Computed values

1. Cu2MgSe2 (P-3m1, No. 164): r2SCAN meta-GGA modulus of rigidity (G) 34.1 GPa, E-modulus 89 GPa
2. Sr5FeMo4O15 (C2/m, No. 12): r2SCAN meta-GGA density 5.94 g/cm^3, decomposition energy (negative if stable) 8 meV atom⁻¹, atomization energy per atom 5.77 eV atom⁻¹, total DOS at the Fermi energy 0.15 per eV per atom
3. K2Ti(OH)6 (R-3): HSE06 hybrid DFT theoretical E_gap 5.40 eV
4. Ni3VTe4 (P-43m, No. 215): r2SCAN meta-GGA theoretical E_gap 0.00 eV
5. SiTe (Cmc21): r2SCAN meta-GGA volume per atom 30.0 Å³ per atom
6. Ga2Si2O7 (P21/c): AFQMC on the volume (with the RPA's size correction and r2SCAN's curve) auxiliary-field QMC bulk modulus B 112.5 GPa, volume from auxiliary-field quantum Monte Carlo 11.00 Å³ per atom
7. HfGe2O6(110) surface (C2/c, No. 15): r2SCAN meta-GGA specific surface energy 0.91 J/m2
8. CsK2Au7 (Amm2, No. 38): the RPA on the volume (on r2SCAN's orbitals) equilibrium volume V0 within the random phase approximation (RPA) 27.08 Å³ per atom
9. CaSb4Te7 (P-3m1, No. 164): r2SCAN meta-GGA B0 23 GPa
10. Fe5Ge2 (C2/m, No. 12): r2SCAN meta-GGA formation energy per atom -0.01 eV atom⁻¹
11. Ti6PtIn(100) surface (Fm-3m, No. 225): r2SCAN meta-GGA specific surface energy 1.82 J/m2
12. LiInO2 (I41/amd): G₀W₀@r2SCAN, before the exciton theoretical G₀W₀ quasiparticle gap (excitonic effects neglected) 3.92 eV